Calculated properties

- HfZrO4 (Pc), C on O's site next to Ti on Hf's site, polar orthorhombic phase, Hf and Zr in alternate (001) planes, charge +1, spin 1/2, on the O site with 2 Hf and 1 Zr at a mean 2.11 Å, about C1 symmetry, nucleus: Zr with 6 O at 2.03 to 2.28 Å and 1 C at 2.59 Å, 2.59 Å from the atom with the most spin: PBEsol on HSE06 geometries (remark: hardly checked against measurements for such a metal; this charge is never the stable one; the isotropic part is numerically unsure by about 3 MHz; the isotropic part lacks core polarization) ⁹¹Zr Fermi contact term A_iso -66.8 MHz
- in-plane P diffusion along the coincidence interface between Cu(111) and Si-terminated 3C-SiC(111), periodic interface cell with 13:9 surface cells, 13.9° between the lattices, SiC strain -1.4% × -1.4%: GGA-PBEsol (remark: the same calculation in r2SCAN missed its lab check; an idealized interface) ΔE for moving the solute from its most stable bulk Cu site to the segregation site (negative = downhill) -0.78 eV
- formation of ReF₅ and CH₃F from ReF₆ and CH₃ via gas-phase abstraction: PBE0-D3(BJ)//ωB97X-D3(BJ) (remark: the same calculation in ωB97M-V missed its lab check on activation energies; strong spin-orbit coupling is left out) activation enthalpy at 298 K relative to the separated reactants on the triplet surface -8.8 kJ/mol
- formation of Rh(CO)₄ and CHF₃ from RhH(CO)₄ and CF₃ via gas-phase abstraction: r2SCAN-D4//ωB97X-D3(BJ) (remark: the same calculation in ωB97M-V missed its lab check on transition metals' reaction enthalpies) ΔrH(298 K) -141.9 kJ/mol
- the reaction Al(Me-amd)I* → Al(Me-amd)* + I* on Al/Cu-terminated η2-CuAl(001) (axes b < c < a), Me-amd: N,N'-dimethylacetamidinate: harmonic transition-state theory on RPBE//rev-vdW-DF2 (remark: the saddle has no imaginary mode on a rigid slab) 200 °C forward rate constant, log10(k/s⁻¹) 4.5, 300 °C forward rate constant, log10(k/s⁻¹) 5.9, 400 °C forward rate constant, log10(k/s⁻¹) 6.9, log10(k_rev/s⁻¹) at 300 °C, per site at unit coverages 12.0
- Mg,Ta co-doped antipolar orthorhombic Pbca Hf₀.₅Zr₀.₅O₂ with 6.25% Mg and 12.5% Ta on the cation sites, zero external stress, random alloy modelled by one Hf₁₃Zr₁₃Ta₄Mg₂O₆₄ SQS: r2SCAN+rVV10 (remark: not checked against measurements) energy relative to the polar orthorhombic Pca2_1 phase -11.4 meV per formula unit
- monoclinic ZrO₂, substitutional Pt impurity at the Zr site, overall spin moment 1 μB when the defect charge is +1, 0 μB when it is 0: HISS (remark: the host also self-traps holes; such values missed their lab check) Eem for hole capture at q = 0 (vertical, if radiative) 0.18 eV, vertical absorption energy for exciting a valence band electron to the defect at charge +1 2.44 eV
- H_i near the Al₂O₃/Al₀.₂₅Ga₀.₇₅N(0001) interface, 2.1 Å from interface 2 into the amorphous Al₂O₃ layer, N-polar Al₀.₂₅Ga₀.₇₅N(0001̄) in contact with a-Al₂O₃, +1 charge state bonded to 1 O, -1 charge state bonded to 2 Al: HSE (remark: one site in one model; its depth differs with its charge; this method missed its lab check) thermodynamic charge-state transition energy (+1/-1) from the valence band top of Al₀.₂₅Ga₀.₇₅N 2.84 eV, energy from the +1/-1 defect transition level up to the Al₀.₂₅Ga₀.₇₅N CBM 0.87 eV, (+1/-1) charge transition level above the a-Al₂O₃ VBM 3.70 eV, depth of the (+1/-1) defect level below the conduction band edge of amorphous Al₂O₃ 1.74 eV
- a free-standing (111) film of 6 cation layers cut from polar orthorhombic (Pca21) ZrO2, polar axis c, with 1 × (OH⁻ added on the positive face and H⁺ added on the negative face), doped with 1 La for Zr and 1 interstitial H per 46 Å² cell, dopants in the middle layers: PBEsol on r2SCAN+rVV10 geometries (remark: not checked against measurements; sensitive to the arrangement of H; its sign can depend on which middle layer the dopants took) Δ[E_vac(+P face) − E_vac(−P face)] on doping -0.13 eV
- a shorted capacitor of polar (Pca21) Hf0.5Zr0.5O2 (001) between Ta-ended TaN(111) electrodes, 8 cation planes thick, ordered alloy, rock-salt TaN strained to fit the film, abrupt single-domain model, polarization counted from cubic fluorite, with 1 O added for each outermost cation at its top interface, polarized away from the top interface: TASK on r2SCAN+rVV10 geometries (remark: not checked against measurements) out-of-plane electric field E_film (negative if opposed to the polarization P) 5.6 MV/cm
- GaN, pair made of a substitutional Be impurity at the Ga site and a substitutional P impurity at the N site, charge +1, C1 symmetry, local vibrational mode: the 5th highest of 8, mostly of atoms other than the defect's Be, in a phonon gap: r²SCAN normalized kinetic energy distribution (KED) weight in the mode for a neighboring N atom 1.73 Å away from the defect's Be 0.03
- reaction Ni(CH2CHCH2)(Cp)* → Ni(Cp)* + CH2CHCH2* on Ni/Si-terminated NiSi(111) precovered with 3.5 CH3 per nm², slab cell with a surface area of 1.16 nm²: harmonic transition-state theory on optB88-vdW//rev-vdW-DF2 (remark: the same calculation in rev-vdW-DF2 missed its lab check on clean surfaces' barriers; the layer rearranges into a higher form than its reference, and a lower one may exist; DFT didn't follow the whole path; may be too fast, as any rise to the separated fragments isn't counted) 200 °C forward rate constant, log10(k/s⁻¹) 8.9, 300 °C forward rate constant, log10(k/s⁻¹) 9.7, 400 °C forward rate constant, log10(k/s⁻¹) 10.2, log10 of the reactive sticking coefficient at 300 °C, neglecting site blocking by the layer 0.0
- Si, pair made of a substitutional B impurity and a substitutional Pt impurity, minimum-energy configuration at every charge state: r²SCAN Ω_rel for q = -1 with EF at the valence-band maximum -21.5 Å3, relaxation volume at charge -1, Fermi level at the bottom of the conduction band -18.7 Å3, biaxial strain coefficient of the formation energy ((001) plane, tensile strain positive) in charge state -1, Fermi energy at the valence-band maximum 165 meV/%, strain derivative of the defect formation energy for uniaxial stress along [110] (tensile strain positive), charge state -1, EF at the VBM, minimum over defect orientations 27 meV/%, strain coefficient of the formation energy (tension positive) for uniaxial loading along [110] with free lateral relaxation, most positive over orientations, charge -1, Fermi level at EV 127 meV/%
- reconstructed hydroxylated tetragonal SrTiO₃(001), SrO-terminated, with OH bridging two Sr and lattice OH, after replacing 5.0 OH per nm² by F, reaction OH(surface) + 1/2 F2(g) → F(surface) + 1/2 O2(g) + 1/2 H2(g), 1.21 nm² slab cell: r2SCAN+rVV10 (remark: not checked against measurements) average reaction energy from zero to this coverage -1.00 eV
- cubic AlCo (Pm3̄m, cubic), (100) equi-biaxial tensile straining with free Poisson relaxation perpendicular to the plane: r²SCAN (remark: run without spin, though a magnetic state lies lower at the highest stress; past the first instability in r2SCAN) out-of-plane strain at 18% biaxial strain -7.4 %, out-of-plane strain at 20% biaxial strain -8.2 %, out-of-plane strain at 22% biaxial strain -9.2 %, out-of-plane strain at 24% biaxial strain -10.3 %
- an O vacancy with added 2 H near the interface of amorphous La2O3 on amorphous SiO2, 0.5 Å into the amorphous La2O3 from interface 1: r²SCAN (remark: one site in one model; a metastable level in HSE06; includes a wider rearrangement of the stack; the same calculation in HSE06 missed its lab check) (+2/+1) charge transition level above the a-La₂O₃ VBM 3.53 eV
- hexagonal Ti₃SiC₂ (P6₃/mmc, hexagonal), vacancy-mediated Mg diffusion, Si-site substitutional–vacancy pair, vacancy also on the Si site: RPBE on r2SCAN geometries (remark: not checked against measurements) impurity–vacancy binding energy (positive if attractive) -0.03 eV
- stibnite Sb₂S₃, B interstitial defect: DD-RSH-CAM (remark: a lower state may be missing; this method missed its lab check) (3+/1+) transition level above the valence band 0.85 eV, (3+/1+) transition level below the conduction band 0.97 eV, (1+/1−) transition level above the valence band 1.49 eV, (1+/1−) transition level below the conduction band 0.32 eV
- gas-phase protolysis Pt(acac)2 + (CH3)2NNH2 → Pt(CH3N(CH3)NH)(acac) + Hacac, Hacac: acetylacetone (enol), acac: acetylacetonate: transition-state theory with Eckart tunneling on PBE0-D3(BJ)//ωB97X-D3(BJ) (remark: the same calculation in ωB97M-V missed its lab check on rates; part of the path wasn't followed, so the barrier may be higher) log10(k∞/cm³ molecule⁻¹ s⁻¹) at 100 °C -27.4, log10(k∞/cm³ molecule⁻¹ s⁻¹) at 200 °C -24.8, log10(k∞/cm³ molecule⁻¹ s⁻¹) at 300 °C -23.1, log10(k∞/cm³ molecule⁻¹ s⁻¹) at 400 °C -21.9
- NH₂- and NH-covered beta-phase Si₃N₄(0001) (6.0 and 6.0 per nm², respectively), B atom (in BClH3N2; bonded to N and Cl, and to N of the surface) of the adsorbed product of the step N-BCl2* + N2H4 → N-BCl(NHNH2)* + HCl (earlier: BCl3 binds at N-H and loses Cl as HCl), surface coverage 0.67 nm⁻²: HSE06 ΔSCF on r2SCAN+rVV10 geometries (remark: its lab check passed, but had no case like this; the product may have lower forms) B 1s binding energy (referenced to the vacuum level of the adsorbate-free surface, calibrated to one measured line) 195.09 eV
- CHOH adsorbed on a Ru(101̄5) slab already carrying 1.2 chd per nm², 1.69 nm² cell, chd: 1,3-cyclohexadiene: rev-vdW-DF2 (remark: this method missed its lab check on clean surfaces; the clean surface's cell may differ in width) change in adsorbate binding energy from the clean surface (positive = weakened, negative = strengthened) -0.05 eV
- trigonal W₂C (P3̄1m, trigonal), vacancy-mediated Au diffusion, W-site substitutional–vacancy pair, vacancy also on the W site: optB86b-vdW on r2SCAN geometries (remark: the same calculation in r2SCAN missed its lab check) activation energy of diffusion at a fixed vacancy concentration 2.59 eV
- amorphous Ga-Zn mixed oxide with a molar Ga-to-Zn ratio of 1:5, Ga atom (bonded to 4 O at 1.79 to 1.88 Å) (the higher in coupling of 2 such), non-defective cell, melt-quench realization 5: LAK on r2SCAN geometries (remark: such values missed their lab check; a learned potential made the glass) ⁷¹Ga quadrupole coupling constant (C_Q) 16.3 MHz
- alpha-Al2O3 (R-3c), interstitial Rh, charge 0, spin 1/2, about C1 symmetry, nucleus: Rh with 5 O at 2.03 to 2.41 Å and 1 Al at 2.16 Å, part of the defect and with the most spin: DD-PBE0 on HSE06 geometries net spin within the atom's Voronoi cell 0.825 electrons